Rb₂PtO₂ in Immm
functional: DFT-r2SCAN
shear modulus: 27 GPa
Young's modulus: 70 GPa

LaPtZn₂ in Cmcm, no spin
functional: DFT-r2SCAN
shear modulus: 24 GPa
Young's modulus: 65 GPa

AlBO₃ in P2₁/c
functional: DFT-r2SCAN
shear modulus: 78.7 GPa
Young's modulus: 188 GPa

PtAgPb in Cmcm
functional: DFT-r2SCAN
shear modulus: 26 GPa
Young's modulus: 72 GPa

La₃S₃Cl in R3c
functional: DFT-r2SCAN
shear modulus: 23 GPa
Young's modulus: 60 GPa

GdScIr₄ in F4̄3m
functional: DFT-r2SCAN
shear modulus: 87 GPa
Young's modulus: 230 GPa

RuBe₃ in P6₃/mmc
functional: DFT-PBE
shear modulus: 52.1 GPa
Young's modulus: 142 GPa

Au₄In₃Sn₃ in P6̄m2
functional: DFT-r2SCAN
shear modulus: 21 GPa
Young's modulus: 58 GPa

KCd₄Bi₃ in R3̄m
functional: DFT-r2SCAN
shear modulus: 11 GPa
Young's modulus: 29 GPa

Mn₃NiSi₄ in R3, no spin
functional: DFT-r2SCAN
shear modulus: 130 GPa
Young's modulus: 327 GPa

PbHfO3 in Imma
functional: DFT-PBE
shear modulus: 76 GPa
Young's modulus: 197 GPa

PbMgGe₂O₆ in P3̄
functional: r2SCAN+rVV10
shear modulus: 45 GPa
Young's modulus: 109 GPa